Calculated properties

Compound & Space group & System & Theory & Remark & Electron affinity [eV] & lab value \\
\hline
La$_2$AuP$_2$O(110) surface & C2/m, no. 12 & 4.0 Å film & vdW-DF-C09 & - & 2.7 & - \\
CaLa$_2$ThN$_4$(100) surface & I4/mmm, no. 139 & 7.7 Å film & HSEsol & - & 1.3 & - \\
MgCuAs(11$\bar{2}$0) surface & P6$_3$mc, no. 186 & 8.2 Å film & mTASK & - & 2.7 & - \\
BaMo$_2$F$_8$(010) surface & Immm, no. 71 & 12.5 Å film & hybrid DFT (HSE06) & not the ground state & 3.0 & - \\
InP(001) surface & P4$_2$/mnm, no. 136 & 10.4 Å film & HISS & - & 4.0 & InP (zincblende, F-43m): electron affinity 4.37 eV \\
AsO$_2$ & Pnma, no. 62 & two-dimensional crystal, 2 layers & r2SCAN+D4 & - & 4.9 & - \\
Ag$_2$SnSSe$_2$(010) surface & Cmc2$_1$, no. 36 & 10.9 Å film & hybrid DFT (HSE06) & - & 4.6 & - \\
CaV2O6 & C2/c & (110) surface, 14.0 Å film & BEEF-vdW & - & 4.1 & - \\
LaOAt & - & v$_{\mathrm{O}}^{×}$ center in a sheet, 24-atom cell & DFT (PBEsol) & - & 2.8 & - \\
GeS$_2$(010) surface & Fdd2, no. 43 & 9.4 Å film & TPSS & - & 4.6 & - \\
Cs$_2$BeO$_2$(010) surface & C2/m, no. 12 & 11.7 Å film & HSEsol & - & 0.8 & - \\
CdI2 & - & S substituting for I in a sheet, 1 in 24 & DFT (LDA) & - & 6.2 & - \\
ScBi$_2$AlO$_6$(010) surface & P2$_1$/c, no. 14 & 8.4 Å film & DFT (PBEsol) & - & 3.3 & - \\
TlCoBiCl$_6$(11$\bar{2}$0) surface & P312, no. 149 & 13.4 Å film & HISS & - & 3.2 & - \\
CsScCdCl$_6$(11$\bar{2}$0) surface & P312, no. 149 & 10.0 Å film & DFT (PBEsol) & - & 4.1 & - \\
MoTe2 & - & Al substituting for Mo in a sheet, 1 in 12 & N12-SX & doubtful & 4.4 & - \\